DFT results

formula; system; method; length of the Hf–F bond formed in the reaction, in the product geometry [angstrom]
hydroxylated HfO2(-111) in the monoclinic phase, with terminal OH at 2.3 per nm², bridging OH at 2.3 per nm² and H2O at 2.3 per nm²; etch step *Hf + *OH + HF(g) + NH3(g) → *Hf-F + H2O(g) + NH3(g) (HF turning OH into H2O, with NH3 as the proton's relay), 1.31 nm^2 surface supercell; r2SCAN+rVV10; 1.98